Simulation summary

formula  symmetry  case  method  remark  result
ordered CdAs0.5P1.5  C2  -  PET-OMat-S+D3(BJ) (machine-learned potential)  -  bulk modulus 45 GPa
iron nickel boride (FeNiB)  Ima2  (010) surface plane, d_slab = 5.0 Å  PBEsol  -  surface energy 3.23 J/m²
TiNi2Al  Fm-3m  -  PBE  -  density of states within about 0.4 eV of the Fermi level 0.786 states/eV per atom
(11-20) intermetallic Ir2GaPb surface  P-6m2  d_slab = 3.9 Å  optB88-vdW  -  work function 4.50 eV
(001) bcc mercury surface  -  d_slab = 3.8 Å  MACE-MPA-0 (machine-learned potential)  -  surface energy 0.10 J/m²
(10-10) intermetallic NiCu2Al3 surface  P-3m1  d_slab = 10.7 Å  PBEsol  -  density of states within about 0.2 eV of the Fermi level 0.294 states/eV per atom
H4MgMnO4  -  isolated sheet  LDA  not the ground state; doubtful: it includes the strain energy of another functional's geometry  energy of mixing from H2MgO2 and H2MnO2 as such sheets 1.409 meV/atom
W2MoSi6  C222  Ta substituting for W, 1 in 8  r2SCAN  doubtful: it includes the strain energy of another functional's geometry  substitution energy -0.54 eV